DFT results

r2SCAN meta-GGA run on Cd2CaBr6 [P-31m, No. 162] finished: calculated density = 4.53 g/cm³, energy relative to the most stable decomposition products = 35 meV atom⁻¹, cohesion energy = 2.80 eV/atom
r2SCAN meta-GGA run on Ga5Ni6Sc2 [Pm-3, No. 200] finished: calculated density = 7.56 g/cm³, energy relative to the most stable decomposition products = -1 meV atom⁻¹, cohesion energy = 4.41 eV/atom, DOS(EF) = 0.62 per eV per atom
r2SCAN meta-GGA run on SrInRhO4 [Pnma] finished: calculated density = 7.08 g/cm³, energy relative to the most stable decomposition products = 19 meV atom⁻¹, cohesion energy = 4.90 eV/atom
r2SCAN+rVV10 run on InAuTe2 [P42/mbc, No. 135] finished: calculated density = 7.77 g/cm³, energy relative to the most stable decomposition products = 75 meV atom⁻¹, cohesion energy = 3.07 eV/atom
r2SCAN+rVV10 run on AlGa2SbTe6 [P21/c, No. 14] finished: calculated density = 5.34 g/cm³, energy relative to the most stable decomposition products = 8 meV atom⁻¹, cohesion energy = 3.11 eV/atom
r2SCAN meta-GGA run on tetragonal calcium dichloride finished: calculated density = 2.16 g/cm³, energy relative to the most stable decomposition products = -251 meV atom⁻¹, cohesion energy = 4.30 eV/atom; vs observed: CaCl2 (Pnnm): cohesive energy = 4.23 eV per atom; CaCl2 (hydrophilite, Pnnm): density = 2.152 g/cm³ (288 K)
rVV10 run on P2S5 (phosphorus(V) sulfide) [C2, No. 5] finished: calculated density = 2.27 g/cm³, energy relative to the most stable decomposition products = 30 meV atom⁻¹; vs observed: P2S5 (P-1): density = 2.09 g/cm³ (290 K, triclinic)
r2SCAN+rVV10 run on AgAuO2H2 [P1, No. 1] finished: calculated density = 8.36 g/cm³, energy relative to the most stable decomposition products = 57 meV atom⁻¹, cohesion energy = 3.46 eV/atom, DOS(EF) = 0.07 per eV per atom
r2SCAN+U run on CrInO2 [R-3m, No. 166] finished: calculated density = 6.53 g/cm³, DOS(EF) = 0.014 per eV per atom
r2SCAN+U run on MoNiCa2O6 [P21/c, No. 14] finished: calculated density = 4.82 g/cm³, energy relative to the most stable decomposition products = 12 meV atom⁻¹
r2SCAN meta-GGA run on ZrLa2O5 [P21/c, No. 14] finished: calculated density = 6.55 g/cm³, cohesion energy = 7.22 eV/atom
r2SCAN+rVV10 run on WAlO5 [P-1, No. 2] finished: calculated density = 6.57 g/cm³, energy relative to the most stable decomposition products = 74 meV atom⁻¹, cohesion energy = 6.24 eV/atom
r2SCAN+rVV10 run on MoSnO5 [Pbcn, No. 60] finished: calculated density = 5.77 g/cm³, energy relative to the most stable decomposition products = 54 meV atom⁻¹, cohesion energy = 5.37 eV/atom
r2SCAN meta-GGA run on MoAl2O6 [C2, No. 5] finished: calculated density = 2.92 g/cm³, energy relative to the most stable decomposition products = 145 meV atom⁻¹, cohesion energy = 5.95 eV/atom
r2SCAN meta-GGA run on Fe8Nb3Sc [P-3m1, No. 164] finished: calculated density = 7.65 g/cm³, energy relative to the most stable decomposition products = 10 meV atom⁻¹, cohesion energy = 5.11 eV/atom, DOS(EF) = 0.81 per eV per atom
r2SCAN+U run on Cr2Mg2NaF14 [C2/m, No. 12] finished: calculated density = 2.65 g/cm³, energy relative to the most stable decomposition products = 38 meV atom⁻¹, DOS(EF) = 0.46 per eV per atom
r2SCAN meta-GGA run on AlMnSc2B2 [Cm, No. 8] finished: calculated density = 3.67 g/cm³, energy relative to the most stable decomposition products = 199 meV atom⁻¹, cohesion energy = 5.00 eV/atom, DOS(EF) = 0.50 per eV per atom
r2SCAN meta-GGA run on In4NiC2 [P-3, No. 147] finished: calculated density = 6.63 g/cm³, energy relative to the most stable decomposition products = 42 meV atom⁻¹, cohesion energy = 4.26 eV/atom, DOS(EF) = 0.32 per eV per atom
r2SCAN meta-GGA run on ScMgN [P4/nmm, No. 129] finished: calculated density = 3.06 g/cm³, energy relative to the most stable decomposition products = 19 meV atom⁻¹, cohesion energy = 4.94 eV/atom, DOS(EF) = 0.17 per eV per atom
r2SCAN+rVV10 run on GeIrF8 [P2/c] finished: calculated density = 5.84 g/cm³, energy relative to the most stable decomposition products = 15 meV atom⁻¹, cohesion energy = 3.94 eV/atom
r2SCAN meta-GGA run on La2O3 (lanthanum(III) oxide) [Pnma, No. 62] finished: calculated density = 6.83 g/cm³, energy relative to the most stable decomposition products = 75 meV atom⁻¹, cohesion energy = 6.88 eV/atom; vs observed: La2O3 (P-3m1): density = 6.51 g/cm³ (theoretical full density), cohesive energy = 6.98 eV per atom (atomization enthalpy at 298 K, from measured heats, thermochemical cycle)
r2SCAN+rVV10 run on TiWO5 [P-1] finished: calculated density = 6.57 g/cm³, energy relative to the most stable decomposition products = 21 meV atom⁻¹, cohesion energy = 6.70 eV/atom
r2SCAN+rVV10 run on FeTa2Te6 [C2/m] finished: calculated density = 7.30 g/cm³, energy relative to the most stable decomposition products = 138 meV atom⁻¹, cohesion energy = 4.26 eV/atom, DOS(EF) = 0.19 per eV per atom
r2SCAN meta-GGA run on VAsO5 [Cc, No. 9] finished: calculated density = 3.09 g/cm³, energy relative to the most stable decomposition products = 344 meV atom⁻¹, cohesion energy = 4.63 eV/atom
r2SCAN meta-GGA run on double perovskite WMnNdNaO6 finished: calculated density = 6.82 g/cm³, energy relative to the most stable decomposition products = -21 meV atom⁻¹
r2SCAN meta-GGA run on Al2RhO5 [P21/c] finished: calculated density = 5.37 g/cm³, energy relative to the most stable decomposition products = 19 meV atom⁻¹, cohesion energy = 5.76 eV/atom, DOS(EF) = 0.16 per eV per atom
r2SCAN meta-GGA run on ramsdellite MnO2 [Pnma] finished: calculated density = 4.88 g/cm³, energy relative to the most stable decomposition products = 10 meV atom⁻¹, cohesion energy = 4.97 eV/atom; vs observed: density = 4.83 g/cm³ (ramsdellite, measured specific gravity); MnO2 (phase not stated): cohesive energy = 1299.1 kJ/mol (298.15 K, atomisation enthalpy at 298 K)
r2SCAN+rVV10 run on Sn3TiSb5 [C2/m, No. 12] finished: calculated density = 6.90 g/cm³, energy relative to the most stable decomposition products = 57 meV atom⁻¹, cohesion energy = 3.36 eV/atom, DOS(EF) = 0.46 per eV per atom
r2SCAN meta-GGA run on ScSi3 [Cmcm, No. 63] finished: calculated density = 2.82 g/cm³, energy relative to the most stable decomposition products = 166 meV atom⁻¹, cohesion energy = 4.78 eV/atom, DOS(EF) = 0.34 per eV per atom
r2SCAN meta-GGA run on GaSiO2 [Amm2, No. 38] finished: calculated density = 3.29 g/cm³, energy relative to the most stable decomposition products = 74 meV atom⁻¹, cohesion energy = 5.49 eV/atom, DOS(EF) = 0.10 per eV per atom
r2SCAN+U run on Sc3NiO6 [P-1, No. 2] finished: calculated density = 4.29 g/cm³, energy relative to the most stable decomposition products = 42 meV atom⁻¹
r2SCAN meta-GGA run on Mo3B [Cmcm, No. 63] finished: calculated density = 9.53 g/cm³, energy relative to the most stable decomposition products = 19 meV atom⁻¹, cohesion energy = 6.01 eV/atom, DOS(EF) = 0.47 per eV per atom